Computed values

compound	system	method	remark	surface energy [J/m²]
L1₁-ordered PtCu	(10-10) surface plane, 5.5 Å thick film	vdW-DF-C09	doubtful: it includes the strain energy of another functional's geometry	2.54